Calculated properties

Formula  System  Functional  Remark  Result
reaction Co(tmeda)* → Co* + tmeda* on Si-terminated CoSi2(111) precovered with 16.1 Si per nm²  1.12 nm² cell, tmeda: tetramethylethylenediamine  harmonic transition-state theory on rev-vdW-DF2  this method missed its lab check on clean surfaces' barriers  log10 of the forward rate constant in s⁻¹ (200 °C) 3.8; log10 of the forward rate constant in s⁻¹ (300 °C) 5.8; log10 of the forward rate constant in s⁻¹ (400 °C) 7.2; log10 of the backward rate constant in s⁻¹ (300 °C, per site at unit coverages) 11.4
reaction Al(CH3)2(Cp)* → Al(CH3)2* + (Cp)* on Al-terminated Al3Ta(110)  -  harmonic transition-state theory on r2SCAN+rVV10//rev-vdW-DF2  the same calculation in rev-vdW-DF2 missed its lab check on barriers; the barrier may be far too high, as the path may not begin at the reactant's lowest pose  log10 of the forward rate constant in s⁻¹ (200 °C) 8.8; log10 of the forward rate constant in s⁻¹ (300 °C) 9.7; log10 of the forward rate constant in s⁻¹ (400 °C) 10.3; log10 of the backward rate constant in s⁻¹ (300 °C, per site at unit coverages) 9.7; log10 of the reaction probability per collision from the gas (300 °C) 0.0
dissociation of adsorbed MoOF₃ into adsorbed MoF₃ and O on Mo(321)  -  harmonic transition-state theory on optB88-vdW//rev-vdW-DF2  the same calculation in rev-vdW-DF2 missed its lab check on barriers  log10 of the forward rate constant in s⁻¹ (200 °C) 6.7; log10 of the forward rate constant in s⁻¹ (300 °C) 7.8; log10 of the forward rate constant in s⁻¹ (400 °C) 8.6; log10 of the backward rate constant in s⁻¹ (300 °C, per site at unit coverages) 5.3
reaction Ru(C2H5)Cp(CO)* → Ru(C2H5)(CO)* + (Cp)* on Ru(0001)  -  harmonic transition-state theory on optB88-vdW//rev-vdW-DF2  the same calculation in rev-vdW-DF2 missed its lab check on barriers; DFT didn't follow the whole path  log10 of the forward rate constant in s⁻¹ (200 °C) 8.5; log10 of the forward rate constant in s⁻¹ (300 °C) 9.4; log10 of the forward rate constant in s⁻¹ (400 °C) 10.1; log10 of the backward rate constant in s⁻¹ (300 °C, per site at unit coverages) 2.1